crystal  symmetry  functional  result
cadmium carbodiimide (CdCN2)  C2/m, No. 12  PBEsol  mean lattice thermal conductivity at 300 K 6.871 W/(m K); mean lattice thermal conductivity at 300 K with a single isotope of each element 6.924 W/(m K)
ordered Sc0.5In0.5N  P4/nmm, No. 129  PBEsol  electron effective mass 0.29 electron masses